Q: What does HSE06 on r²SCAN geometries give for an O atom (bonded to 3 In and 1 Ga; to 3 In without the defect; 3.89 Å from the defect) at an O vacancy (charge 0; the missing O was bonded to 1 In, 1 Ga and 2 Zn; nearest metals In at 1.9 Å, Zn at 2.0 Å, Zn at 2.2 Å, Ga at 2.3 Å and Zn at 3.6 Å) in amorphous InGaZnO4 of low density (5.53 g/cm³) (remark: such values missed their lab check; a learned potential made the glass)?
A: The C_Q(¹⁷O) is 3.49 MHz.